{"formula": "Sc2HfP2", "sg": "Immm", "xc": "GGA-PBEsol", "E_f [eV per atom]": -1.11}
{"formula": "Ti4SiC2Sb", "sg": "P-6m2", "xc": "GGA-PBEsol", "E_f [eV per atom]": -0.82}
{"formula": "ordered Hf1.5Ti0.5Pd", "sg": "P4mm", "xc": "r²SCAN", "E_f [eV per atom]": -0.49}
{"formula": "PtAg8", "sg": "I4/mmm", "xc": "r²SCAN-L", "E_f [eV per atom]": -0.02}
{"formula": "KAuO", "sg": "I4/mmm", "xc": "MACE-MPA-0 (machine-learned potential)", "E_f [eV per atom]": -0.97}
{"formula": "Cu4Si", "sg": "I4/m", "xc": "DFT-LDA", "E_f [eV per atom]": -0.10}
{"formula": "YGa2AlAs4", "sg": "I-42m", "xc": "GGA-PBEsol", "E_f [eV per atom]": -0.40}
{"formula": "K2MgZrS4", "sg": "P2/m", "xc": "WC", "E_f [eV per atom]": -1.51}